Calculations on an In atom (bonded to 5 O; 3.27 Å from the defect) at an O vacancy (charge +2; the missing O was bonded to 2 In and 1 Ga; nearest metals In at 2.4 Å, In at 2.5 Å, Ga at 2.9 Å, Ga at 3.0 Å and Zn at 3.1 Å) in reduced-density amorphous InGaZnO$_4$ (ρ = 5.53 g cm⁻³) with r2SCAN (remark: such values missed their lab check, which had only other elements; a learned potential made the glass) yield a quadrupole coupling C_Q of ¹¹⁵In of -78 MHz and a field-gradient asymmetry η of 0.20.